Calculated properties

With scalar-relativistic r2SCAN, we obtain for the K + Nb system (two neutral atoms in free space) (lowest electronic state found, head-on collision, vs. center-of-mass energy) (remark: not checked against measurements) a distance of closest approach at 1 eV of 2.159 Å, a distance of closest approach at 3 eV of 1.944 Å, a distance of closest approach at 10 eV of 1.643 Å, a distance of closest approach at 30 eV of 1.365 Å, a distance of closest approach at 100 eV of 1.061 Å and a distance of closest approach at 300 eV of 0.812 Å.
Calculations on the Ag + Hg system (two neutral atoms in free space) (lowest electronic state found, head-on collision, vs. center-of-mass energy) with scalar-relativistic Hartree-Fock (remark: not checked against measurements) yield a distance of closest approach at 1 eV of 2.370 Å, a distance of closest approach at 3 eV of 2.118 Å, a distance of closest approach at 10 eV of 1.836 Å, a distance of closest approach at 30 eV of 1.574 Å, a distance of closest approach at 100 eV of 1.277 Å and a distance of closest approach at 300 eV of 1.010 Å.
Calculations on the Ne + Zr system (two neutral atoms in free space) (lowest electronic state found, head-on collision, vs. center-of-mass energy) with scalar-relativistic CCSD(T) (remark: not checked against measurements; less sure, as one determinant describes the pair poorly) yield a distance of closest approach at 100 eV of 0.904 Å.
Calculations on the B + Na system (two neutral atoms in free space) (lowest electronic state found, head-on collision, vs. center-of-mass energy) with scalar-relativistic PBE0 (remark: not checked against measurements) yield a distance of closest approach at 1000 eV of 0.2342 Å and a distance of closest approach at 3000 eV of 0.1268 Å.